First-principles data

Cu18Sc17VO36 in P-3m1; r2SCANh (remark: the magnetic order is undecided); net moment 0.03 μB/atom